First-principles data

compound & symmetry & theory & remark & E$_f$ [eV atom⁻¹] \\
\hline
FeNbO4 & F222 & HSE06 & - & -2.3 \\
La$_2$CdCu & P4/mmm & PBEsol & - & -0.2 \\
Sc$_4$N$_3$ & Pm$\bar{3}$m & optB88-vdW & - & -1.8 \\
BaSrSe2O6 & R-3 & MACE-MPA-0+D3(BJ) (machine-learned potential) & - & -2.1 \\
Hf$_3$TiC$_2$Ge$_2$ & P3m1 & rev-vdW-DF2 & doubtful: it includes the strain energy of another functional's geometry & -0.9 \\
InGaTe2 & Cm & rev-vdW-DF2 & - & -0.3 \\
ScCuPb & F-43m & HSE06 & doubtful: it includes the strain energy of another functional's geometry & -0.4 \\
SrZrN2 & R-3m & r2SCAN & - & -1.6 \\
CdHg$_3$Se$_3$Te & Cm & LDA & doubtful: it includes the strain energy of another functional's geometry & -0.2 \\
YMn2Ga2 & I4/mmm & r2SCAN & not the ground state & -0.4 \\
SrCu$_2$Sn & R$\bar{3}$m & N12 & - & -0.2 \\
Ta$_2$Pd & I4/mcm & r2SCAN & - & -0.1 \\
TiSiC$_2$ & P$\bar{4}$m2 & SCAN & - & -0.2 \\
Li$_3$PSe$_4$ & I$\bar{4}$2m & SevenNet-0 (machine-learned potential) & - & -0.8 \\
NaCu$_2$ & Fd$\bar{3}$m & MS-PBEl & - & 0.1 \\
NaLi$_2$Se$_2$S$_7$ & Imm2 & MACE-MPA-0 (machine-learned potential) & doubtful: it relaxed to a cell whose proportions differ from the given one's by over 8% & -0.4 \\